DFT results

| compound | system | method | Te–O(ligand) WBI | Wiberg bond index between tellurium and the oxo oxygen | Wiberg index for the tellurium–hydroxide bond |
|---|---|---|---|---|---|
| TeO2(HO2)2(OH)2²⁻ ion in water solution | octahedral, singlet, ligand bound by 2 O, protonated at O ×2; ligand, in any protonation state: peroxide | ωB97M-V/SMD//B3LYP-D4 with no outer waters | 0.44 | 0.84 | 0.54 |